First-principles data

formula; symmetry; system; functional; remark; isotropic ⁶⁹Ga hyperfine coupling a [MHz]; axial ⁶⁹Ga hyperfine coupling b (A∥ = a + 2b) [MHz]
beta-Ga2O3; C2/m; F on O's site next to Li on Ga's site, charge 0, spin 1/2, on the Ga site with 4 O at a mean 1.84 Å and the O site with 3 Ga at a mean 1.91 Å, about C1 symmetry, nucleus: Ga with 4 O at 1.83 to 1.86 Å, 3.33 Å from the atom with the most spin; PBEsol on HSE06 geometries; the isotropic part lacks core polarization; -19.6; 0.64
wurtzite GaN; P63mc; As on N's site next to B on Ga's site, charge +1, spin 1/2, about Cs symmetry, nucleus: Ga with 3 N at 1.92 to 1.93 Å and 1 As at 2.31 Å, 2.31 Å from the atom with the most spin, mean of 2 alike; PBEsol on HSE06 geometries; the isotropic part lacks core polarization; -22.1; 3.90